compound; space group; case; method; remark; result
c-[C(CH(CH3)2)CH(O)CHC(CH3)CHCH]* → c-[C(CH(CH3)2)CH(O)CHC(CH2)CHCH]* + H* on Ru(0001); -; -; RPBE//rev-vdW-DF2; -; forward activation barrier from the adsorbed reactant 0.24 eV
YSi (yttrium monosilicide); Cmcm, no. 63; ideal stoichiometry; r2SCAN + transition-state theory with r2SCAN vibrations; "this method missed its lab check on diffusion in compounds; a lower path may exist"; "activation energy for net-transport (not tracer) diffusion of Si along the a axis at 300 °C 4.41 eV; log10 D_Si (cm²/s) at 100 °C, ∥ a, net transport, not tracer -59.4; log10 D_Si (cm²/s) at 300 °C, ∥ a, net transport, not tracer -38.7; log10 D_Si (cm²/s) at 400 °C, ∥ a, net transport, not tracer -32.9; a-axis diffusion prefactor D0 for net transport of silicon, not tracer 1 cm²/s; activation volume of the non-tracer, net-transport diffusivity of Si in the [100] direction 0.20 atomic volumes"
otherwise H-covered Si(110); -; band of the symmetric Ge-H stretch of GeH3 bonded to Si (one mode per cell) at the reacting site before the step GeH3* → GeH* + H2(g) (at two bonded surface atoms (Si-GeH3 and Si-H)), 1.3 nm² cell; GGA-PBEsol; -; harmonic frequency 2052 1/cm
the gas-phase dissociative electron attachment e⁻ + Se(NMe2)(OH) → Se(OH) + NMe2⁻; -; -; ωB97M-V//ωB97X-D3(BJ); not checked against measurements; minimum energy thermochemically required for the reaction at 0 K 1.75 eV